{"compound": "La6CoTe2", "space_group": "No. 157", "system": "Y_La (13-fold site), 1 in 18", "method": "hybrid DFT (HSE06)", "DOS within ~0.4 eV of E_F [states/eV per atom]": 0.822}
{"compound": "La3GaO", "space_group": "No. 123", "method": "DFT (r2SCAN)", "DOS within ~0.4 eV of E_F [states/eV per atom]": 0.853}